Simulation summary

At the transition-state theory on optB88-vdW//r2SCAN+rVV10 level, the reaction OH* + APTES → C9H22NO3Si* + H2O (APTES = (3-aminopropyl)triethoxysilane) on methylated amorphous SiO2 as a model for SiOCH, with 2.8 Si–CH3 nm⁻² and 1.4 OH nm⁻² (10 Pa gas pressure, 1.45 nm² cell) (remark: r2SCAN+rVV10 missed its lab check on sticking probabilities; one patch of a glass that a learned potential made; the slab may have a lower form; with estimated vibrations) shows a log₁₀ of the net reaction rate per surface site (s⁻¹) at 150 °C, side reactions ignored of -7.6, a log₁₀ of the net reaction rate per surface site (s⁻¹) at 250 °C, side reactions ignored of -6.0, a log₁₀ of the net reaction rate per surface site (s⁻¹) at 350 °C, side reactions ignored of -6.0 and a log₁₀ of the net reaction rate per surface site (s⁻¹) at 450 °C, side reactions ignored of -5.9.
At the transition-state theory on ωB97M-V//r2SCAN+rVV10 level, the reaction [C6H5N]H* + HfCl4 → [C6H5N]HfCl3* + HCl at a full inhibitor layer of aniline (bound by aniline + OH* → C6H6N* + H2O; 4.5 per nm²), less one molecule per cell, on amorphous Al2O3 surface bearing 7.2 OH groups per nm² (10 Pa gas pressure, 1.11 nm² cell) (remark: not checked against measurements; one patch of a glass that a learned potential made; the slab has a lower form; with estimated vibrations) shows a log₁₀ of the net reaction rate per surface site (s⁻¹) at 150 °C, side reactions ignored of -8.2, a log₁₀ of the net reaction rate per surface site (s⁻¹) at 250 °C, side reactions ignored of -4.1 and a log₁₀ of the net reaction rate per surface site (s⁻¹) at 350 °C, side reactions ignored of -1.4.
According to transition-state theory on rev-vdW-DF2//r2SCAN+rVV10, the reaction O-H* + HfCp(NMe2)3 → O-Hf(C5H5)(NMe2)2* + HNMe2 (HfCp(NMe2)3 = (cyclopentadienyl)tris(dimethylamido)hafnium) at a full inhibitor layer of methanesulfonic acid (bound by MeSO3H + OH* → CH3SO3* + H2O; 4.2 per nm²), less one molecule per cell, on amorphous HfO2 with 6.7 OH per nm² (1.19 nm² cell, gas at 10 Pa) (remark: not checked against measurements; a spectator ligand has slipped on or left its metal; an unconfirmed saddle; one patch of a glass that a learned potential made; the reference layer relaxed to a lower form; with estimated vibrations) has a log₁₀ of the net reaction rate per surface site (s⁻¹) at 150 °C, side reactions ignored of -19.0, a log₁₀ of the net reaction rate per surface site (s⁻¹) at 250 °C, side reactions ignored of -16.8 and a log₁₀ of the net reaction rate per surface site (s⁻¹) at 350 °C, side reactions ignored of -15.3.
According to transition-state theory on ωB97M-V//r2SCAN+rVV10, the reaction N-H* + TiCl4 → N-TiCl3* + HCl at a full inhibitor layer of acetic acid (bound by AcOH + NH2* → C2H3O2* + NH3; 4.3 per nm²), less one molecule per cell, on amorphous Si3N4 with surface densities of 4.3 NH2 and 4.3 NH per nm² (10 Pa gas pressure, 1.16 nm² cell) (remark: not checked against measurements; its edge-sharing tetrahedra may be unusually reactive; one patch of a glass that a learned potential made; the slab has a lower form; with estimated vibrations) has a log₁₀ of the net reaction rate per surface site (s⁻¹) at 150 °C, side reactions ignored of -3.5, a log₁₀ of the net reaction rate per surface site (s⁻¹) at 250 °C, side reactions ignored of -0.4 and a log₁₀ of the net reaction rate per surface site (s⁻¹) at 350 °C, side reactions ignored of 1.1.
At the transition-state theory on optB88-vdW//r2SCAN+rVV10 level, the reaction SiMe3Cl → C3H8ClSi* + H* (by C-H scission; SiMe3Cl = chlorotrimethylsilane) on clean W(110) (10 Pa gas pressure, 1.13 nm² cell) (remark: r2SCAN+rVV10 missed its lab check on sticking probabilities; assumes that the H is carried off; with estimated vibrations) shows a log₁₀ of the net reaction rate per surface site (s⁻¹) at 150 °C, side reactions ignored of 1.9, a log₁₀ of the net reaction rate per surface site (s⁻¹) at 250 °C, side reactions ignored of 1.6, a log₁₀ of the net reaction rate per surface site (s⁻¹) at 350 °C, side reactions ignored of 1.4 and a log₁₀ of the net reaction rate per surface site (s⁻¹) at 450 °C, side reactions ignored of 1.3.
At the transition-state theory on rev-vdW-DF2//r2SCAN+rVV10 level, the reaction Ru(dmbd)(CO)3 → Ru(dmbd)(CO)2* + CO* (Ru(dmbd)(CO)3 = tricarbonyl(2,3-dimethylbutadiene)ruthenium) at a full inhibitor layer of aniline (bound by aniline → C6H6N* + ½ H2; 1.9 per nm²) on clean Ru(0001) (10 Pa gas pressure, 1.57 nm² cell) (remark: not checked against measurements; from a constrained structure, not a true saddle; the rate leaves out the wait in a deeper state, so may be far too fast; the top may be a constrained point on the way into the layer; with estimated vibrations) shows a log₁₀ of the net reaction rate per surface site (s⁻¹) at 150 °C, side reactions ignored of -0.9, a log₁₀ of the net reaction rate per surface site (s⁻¹) at 250 °C, side reactions ignored of -1.2 and a log₁₀ of the net reaction rate per surface site (s⁻¹) at 350 °C, side reactions ignored of -1.4.
At the transition-state theory on optB88-vdW//r2SCAN+rVV10 level, the reaction RuO4 → RuO3* + O* at a full inhibitor layer of thiophene (bound by thiophene → C4H3S* + ½ H2; 3.9 per nm²), less one molecule per cell, on clean TiN (100) facet (10 Pa gas pressure, 1.78 nm² cell) (remark: not checked against measurements; an unconfirmed saddle; its electronic state is in doubt; other bonds change too; with estimated vibrations) shows a log₁₀ of the net reaction rate per surface site (s⁻¹) at 150 °C, side reactions ignored of 4.3, a log₁₀ of the net reaction rate per surface site (s⁻¹) at 250 °C, side reactions ignored of 4.3 and a log₁₀ of the net reaction rate per surface site (s⁻¹) at 350 °C, side reactions ignored of 4.2.